Simulation summary

Formula & Symmetry & Case & Functional & Remark & Result \\
\hline
Mg,Ta-codoped polar orthorhombic HfO$_{2}$ (Pca2₁) with 6.25% Mg and 12.5% Ta on the cation sites & - & at zero stress, single quasirandom Hf$_{26}$Ta$_{4}$Mg$_{2}$O$_{64}$ supercell without domain walls, tensor axes: 1 long axis, 3 along P (P = 0 in fluorite) & r²SCAN & not checked against measurements & piezoelectric strain constant d$_{33}$ -1.7 pm/V; piezoelectric strain constant d$_{31}$ -6.4 pm/V; piezoelectric strain constant d$_{32}$ -1.5 pm/V; piezoelectric strain constant d$_{15}$ -4.5 pm/V; piezoelectric strain constant d$_{24}$ 6.5 pm/V; film piezoelectric modulus d33,f under substrate clamping, along c -3.61 pm/V \\
hydroxylated wurtzite-structure ZnO(0001) with 5.6 bridging OH per nm², following replacement of 1.8 OH per nm² with Br & - & reaction OH(surface) + HBr(g) → Br(surface) + H2O(g), 1.08 nm^2 surface supercell & HSE06//r²SCAN+rVV10 & not checked against measurements; a rebuilt layer, which a real surface needn't reach; the polar slab has an unscreened field & avg. reaction energy, zero to current coverage -1.40 eV; average reaction energy from 0.9 per nm² to this coverage -1.34 eV \\
gallium mononitride (GaN) & - & N-site F (F$_{N}$) & r²SCAN with HSE06 band edges & the host's gap may be too narrow & trap level E$_{t}$ − E$_{v}$ (2+/0) 2.66 eV; trap depth E$_{c}$ − E$_{t}$ (2+/0) 0.56 eV \\
zinc-blende GaAs & F-43m & Si on Ga's site, in its lowest form at each charge & DD-r²SCAN & - & relaxation volume at charge +1, Fermi level at the top of the valence band -2.0 Å3; ΔV$_{rel}$ (q = +1, E$_{F}$ = E$_{C}$) 16.2 Å3; formation energy shift per percent of tensile biaxial (001) strain, q = +1, at E$_{F}$ = E$_{V}$ 11 meV/%; strain coefficient of the formation energy for uniaxial stress along [110], tension positive, charge state q = +1, E$_{F}$ = VBM 5 meV/% \\
2H-MoSe2 (P63/mmc) with Nb on 12.5% of the Mo sites (2.0×10²¹ cm⁻³) & - & bulk layered crystal, periodic array of neutral dopants, at the undoped r2SCAN+rVV10 lattice, no spin-orbit coupling & LAK on r²SCAN+rVV10 geometries & not checked against measurements; the sampled k-points may miss some valleys & penetration of the Fermi level into the valence band of the impurity-free host with as many holes in a uniform negative background 0.471 eV \\
Pca21-phase Hf$_{0.5}$Zr$_{0.5}$O$_{2}$ doped with 6.25% Y and 6.25% Ga (cation-site basis) and containing 3.12% compensating O vacancies (O-site basis) & - & 0 GPa, one Hf$_{14}$Zr$_{14}$Y$_{2}$Ga$_{2}$O$_{62}$ quasirandom supercell, lowest of the unconstrained ferroelectric switching paths found, 32 formula units & HSE06 on r²SCAN+rVV10 geometries & - & calculated energy gap (at the transition state) 5.24 eV \\
the gas-phase reaction Nb(NtBu)(NEt2)3 + SiH4 → Nb(NtBu)H(NEt2)2 + SiH3(NEt2) & - & - & r²SCAN-D4//ωB97M-V & not checked against measurements; the saddle lies below the separated products; a lower saddle may have been missed & Δ‡H (one step, 298 K, from separated reactants) 47.6 kJ mol⁻¹ \\
gas-phase reaction YCl$_{2}$I⁻ → YCl$_{2}$⁻ + I & - & - & ωB97M-V//ωB97X-D3(BJ) & not checked against measurements & D(0 K) 3.81 eV \\
CH$_{3}$N(a) → CH$_{2}$N(a) + H(a) on the Si-terminated (112) face of the tetragonal polymorph of MoSi$_{2}$ & - & - & RPBE//rev-vdW-DF2 & the surface itself rearranges; the barrier may be too low, as DFT didn't follow the whole path & reaction barrier measured from the adsorbed reactant 1.46 eV \\
reaction in water of the NH$_{2}$O⁻ anion with the silicon nitride model compound SiF$_{3}$-N(SiH$_{3}$)$_{2}$ to break the Si–N bond & - & with 3 extra explicit water molecules and 1 M etchant, via an associative route & r²SCAN-D4/SMD//B3LYP-D4 & this method missed its lab check; rough, as its top isn't a saddle; ωB97M-V's Si-N barriers are far below those from measured etch rates & maximum Gibbs energy rise from the reactants or any minimum to a later transition state at 25 °C 283.9 kJ mol⁻¹; log₁₀(k$_{TST}$/s⁻¹) per bond (25 °C, [etchant] = 1 M) -36.9 \\
Al-substituted polar orthorhombic HfO$_{2}$ with Al on 6.25% of cation sites and 1.56% of the O sites vacant to compensate it & - & (111) film with ε$_{xx}$ = ε$_{yy}$ = -2% in the film plane, one Hf$_{30}$Al$_{2}$O$_{63}$ SQS supercell, homogeneous reversal, former spacer layers carrying the polarization afterwards and former polar layers acting as spacers & LDA & not checked against measurements; the polar phase is strongly distorted & end-point energy difference of the switching path (final minus initial) at fixed dopant arrangement 16.4 meV per formula unit; P$_{sp}$ (half the switching charge along c) 39.7 μC/cm2 \\
loss of one H atom from adsorbed CH$_{3}$NH to the surface, forming CH$_{2}$NH* and H*, on Si-terminated TaSi$_{2}$(10$\bar{1}$2) & - & - & r²SCAN+rVV10//rev-vdW-DF2 & the same calculation in rev-vdW-DF2 missed its lab check & reaction barrier measured from the adsorbed reactant 1.70 eV \\
gas-phase reaction Be(OiPr)2 → Be(OH)(OiPr) + propene & - & - & transition-state theory on r²SCAN-D4//PBE0-D3(BJ) & not checked against measurements & log10 of the high-pressure-limit rate constant in s⁻¹ at 200 °C -13.7; log10 of the high-pressure-limit rate constant in s⁻¹ at 300 °C -8.9; log10 of the high-pressure-limit rate constant in s⁻¹ at 400 °C -5.5 \\
the gas-phase oxidative addition RuCl2(CO)2 + Si2H6 → Ru(SiH3)2Cl2(CO)2 & - & - & transition-state theory with Eckart tunneling on PW6B95-D3(BJ)//ωB97X-D3(BJ) & the same calculation in ωB97M-V missed its lab check on rates; needs a change of spin, so may be far slower; may be far slower at low pressure; a path in another spin may be far faster & base-10 logarithm of the bimolecular rate constant in cm³ molecule⁻¹ s⁻¹ for the triplet path at 100 °C in the high-pressure limit -22.3; base-10 logarithm of the bimolecular rate constant in cm³ molecule⁻¹ s⁻¹ for the triplet path at 200 °C in the high-pressure limit -20.6; base-10 logarithm of the bimolecular rate constant in cm³ molecule⁻¹ s⁻¹ for the triplet path at 300 °C in the high-pressure limit -19.4; base-10 logarithm of the bimolecular rate constant in cm³ molecule⁻¹ s⁻¹ for the triplet path at 400 °C in the high-pressure limit -18.5 \\
surface reaction Al(CH$_{3}$)Cl_ads → Al(CH$_{3}$)_ads + Cl_ads on NiAl(110), Al/Ni termination & - & - & harmonic transition-state theory on RPBE//rev-vdW-DF2 & no saddle was found on the path & log10 of the forward rate coefficient in s⁻¹ at 200 °C 8.0; log10 of the forward rate coefficient in s⁻¹ at 300 °C 9.0; log10 of the forward rate coefficient in s⁻¹ at 400 °C 9.7 \\
gaseous PdOCl⁺ & - & triplet, cation of: chlorooxopalladium & ωB97M-V//ωB97X-D3(BJ) & spin-contaminated & E$_{elec}$(S = 2) − E$_{elec}$(S = 1) 0.15 eV \\
Ru(0001) with a quarter monolayer of atomic oxygen adsorbed at hcp hollows in a (2×2) arrangement & - & Mo atom (in Cl3MoO; bonded to O and 3 Cl, and to O and Ru of the surface) of reacted MoOCl4 (split into Cl3MoO (on O and Ru) and Cl (on Ru)), adsorbed at an areal density of 0.99/nm² & RPBE ΔSCF on r²SCAN+rVV10 geometries & not checked against measurements; other products may be lower; less sure for a transition metal in a compound & vacuum-referenced Mo 3d5/2 BE shift (WF of the adsorbate-free surface added) from Mo coordinated to O and 4 Cl in MoOCl$_{4}$ vapor -5.33 eV \\
bare Rh(111) & - & Cl atom (bonded to Hf) of intact adsorbed HfCl4, coverage 1.01 per nm² & r²SCAN ΔSCF on r²SCAN+rVV10 geometries & its lab check passed, but had no case like this & BE(Cl 2p3/2) relative to the Fermi edge with single-line experimental calibration 198.11 eV \\
Cu & Fm-3m & free-standing 0.62 nm thick (111) film, 3 atomic layers, with 9 H atoms/nm² adsorbed in an ordered layer on the top face, 300 K, current along [10-1] & r²SCAN & not checked against measurements & ballistic electrical conductance per unit transverse length 5.01 G₀/nm; Sharvin conductance per unit cross section G$_{Sh}$/A 0.627 ×10¹⁵ S/m²; ballistic conductance per unit area relative to bulk 0.534; ratio of electrical conductivity to that of the bulk for a common constant relaxation time 0.394; G$_{bal}$/G$_{bal}$,clean along the same crystal direction 0.481 \\
S + S system (two neutral atoms in free space) & - & most stable electronic state found, E = 0 for the dissociated atoms & scalar-relativistic r²SCAN & not checked against measurements & interatomic potential at 0.15 Å 9257.8 eV; interatomic potential at 0.2 Å 5340.4 eV; interatomic potential at 0.25 Å 3357.4 eV; interatomic potential at 0.3 Å 2279.5 eV; interatomic potential at 0.35 Å 1658.4 eV; interatomic potential at 0.4 Å 1204.6 eV \\
gaseous BF3⁺ & - & doublet, cation of: boron trifluoride & ωB97X-D3(BJ) & - & zero-point energy 0.283 eV \\
free pair of neutral aluminum and technetium atoms & - & lowest state identified, negative values mean the technetium end is negative & scalar-relativistic r²SCAN & - & permanent dipole moment (PDM) at R = 0.5 Å 4.61 D; permanent dipole moment (PDM) at R = 0.6 Å 5.13 D; permanent dipole moment (PDM) at R = 0.7 Å 3.23 D; permanent dipole moment (PDM) at R = 0.8 Å 1.94 D; permanent dipole moment (PDM) at R = 0.9 Å 0.88 D; permanent dipole moment (PDM) at R = 1 Å 0.74 D \\
amorphous SiO$_{2}$ with 4.1 OH/nm² & - & band of the bend of OH bonded to Si (mixed with the Si-O stretch of OH bonded to Si; motion of the slab's own bonds; one mode per cell) at the reacting site after the step O-H* + (O)2HfCl2* → (O)3HfCl* + HCl (earlier: HfCl4 binds at O-H and loses Cl as HCl, then the grafted group loses Cl as HCl to another O-H), supercell cross-section 1.5 nm² & PBEsol & not checked against measurements; one small patch, and a learned potential made the glass; the product may have lower forms; less sure, as it couples to atoms that were held & IR intensity per cell with the field normal to the surface 32 km/mol \\
ZrN & Fm-3m & interstitial Co & RPBE on r²SCAN geometries & not checked against measurements & solution energy of Co relative to bulk Co 5.79 eV \\